DFT-PBEsol gives the band of the Si-H stretch of SiH2 bonded to Cl and Si (2 modes per cell) at the reacting site before the step SiH2Cl* → SiH* + HCl(g) (at two bonded surface atoms (Si-SiH2Cl and Si-H)) on otherwise H-terminated Si(110) (cell area 1.3 nm²) (remark: not checked against measurements; rough, from few k-points) an integrated IR absorption intensity per cell, summed over both in-plane polarisations of 270 km/mol.

DFT-PBEsol gives the band of the bend of OH bonded to Si (the lower in wavenumber of 2 such; 2 modes per cell) at the reacting site after the step Hf-O-H* + HfCl4 → Hf-O-HfCl3* + HCl (earlier: HfCl4 binds at O-H and loses Cl as HCl, then H2O replaces the grafted group's Cl with OH, releasing HCl (three times)) on α-cristobalite SiO2(101) with 4.9 single silanols per nm² (1.6 nm² cell) (remark: not checked against measurements; the product may have lower forms; less sure, as it couples to atoms that were held; rough, from few k-points) an integrated IR absorption intensity per cell, summed over both in-plane polarisations of 53 km/mol.

DFT-PBEsol gives the band of the bend of OH bonded to Al (mixed with the antisymmetric Al-O stretch of OH bonded to three Al; bend of OH bonded to three Al; 7 modes per cell) on hydroxylated α-Al$_{2}$O$_{3}$(0001) slab bearing 5.1 terminal and 5.1 bridged OH per square nanometer of surface (cell area 1.4 nm²) (remark: not checked against measurements) an IR band intensity per simulation cell (electric field along the surface normal) of 500 km/mol.

rev-vdW-DF2 predicts that the band of the C-H stretch of CH3 bonded to N (the lower in wavenumber of 2 such; 2 modes per cell) at the reacting site after the step Ge-H* + SiMe3(NMe2) → Ge-NMe2* + SiHMe3 on hydrogen-terminated germanium (100)-(2×1) with one hydrogen atom at each end of every dimer (cell area 1.3 nm²) (remark: not checked against measurements; the product may have lower forms) has an IR band intensity per simulation cell (electric field along the surface normal) of 12 km/mol.

DFT-PBEsol gives the band of the O-H stretch of weakly hydrogen-bonded OH bonded to two Hf (one mode per cell) at the reacting site after the step OH* + aniline → NHPh* + H2O on hydroxylated m-HfO$_{2}$($\bar{1}$11) (2.3 terminal OH and 2.3 μ-OH per nm²) (cell area 1.3 nm²) (remark: not checked against measurements; the product may have lower forms) an IR band intensity per simulation cell (electric field along the surface normal) of 47 km/mol.

DFT-PBEsol gives the band of the N-H stretch of NH bonded to two Si (2 modes per cell) on amorphous Si$_{3}$N$_{4}$ slab bearing 4.3 NH$_{2}$ and 4.3 NH per square nanometer of surface (cell area 1.2 nm²) (remark: not checked against measurements; one small patch, and a learned potential made the glass; rough, from few k-points) an integrated IR absorption intensity per cell, summed over both in-plane polarisations of 5.7 km/mol.

r2SCAN+rVV10 gives the band of the bend of OH bonded to three Ru (2 modes per cell) at the reacting site after the step H2O → OH* + H* (H2O dissociates at a bond to H) on Ru(0001) with no preadsorbed species (cell area 1.0 nm²) (remark: not checked against measurements; the product may have lower forms) an IR band intensity per simulation cell (electric field along the surface normal) of 0.0 km/mol.

DFT-PBEsol predicts that the band of the bend of OH bonded to Al (mixed with the Al-O stretch of OH bonded to Al; 6 modes per cell) on AlN(10-10), with one OH on each top Al and one H on each top N (0.9 nm² cell) (remark: not checked against measurements; rough, from few k-points) has an integrated IR absorption intensity per cell, summed over both in-plane polarisations of 640 km/mol.

rev-vdW-DF2 gives the band of the in-plane vibration of H bonded to three Cu (2 modes per cell) at the reacting site after the step EtSH → SEt* + H* (EtSH dissociates at a bond to H) on Cu(111) with no preadsorbed species (cell area 0.9 nm²) (remark: not checked against measurements; the product may have lower forms) an IR band intensity per simulation cell (electric field along the surface normal) of 0.2 km/mol.

DFT-PBEsol predicts that the band of the antisymmetric C-H stretch of CH3 bonded to Si (6 modes per cell) at the reacting site after the step O-H* + SiMe3(NMe2) → O-SiMe3* + HNMe2 on hydroxyl-bearing (111) face of In$_{2}$O$_{3}$ (bixbyite structure) with 3.4 OH per nm² in bridging sites (cell area 1.8 nm²) (remark: not checked against measurements; the product may have lower forms) has an IR band intensity per simulation cell (electric field along the surface normal) of 20 km/mol.

rev-vdW-DF2 gives the band of the bend of OH bonded to Ta (the 2nd highest in wavenumber of 3 such; 2 modes per cell) on amorphous Ta2O5 with 4.7 OH per nm² (1.3 nm² cell) (remark: not checked against measurements; one small patch, and a learned potential made the glass) an IR band intensity per simulation cell (electric field along the surface normal) of 96 km/mol.

DFT-PBEsol predicts that the band of the O-H stretch of weakly hydrogen-bonded OH bonded to Sn (6 modes per cell) on hydroxylated rutile SnO2(110), with 4.7 terminal OH and 4.7 bridging OH per nm² (1.3 nm² cell) (remark: not checked against measurements) has an IR band intensity per simulation cell (electric field along the surface normal) of 60 km/mol.

DFT-PBEsol gives the band of the Si-H stretch of SiH bonded to three Ge (one mode per cell) at the reacting site before the step Si-H* + SiMe3(NMe2) → Si-SiMe3* + HNMe2 on Si$_{0.5}$Ge$_{0.5}$(100)-(2×1):H (one H bonded to each dimer atom) (cell area 1.2 nm²) (remark: not checked against measurements; one random arrangement of the alloy) an IR band intensity per simulation cell (electric field along the surface normal) of 14 km/mol.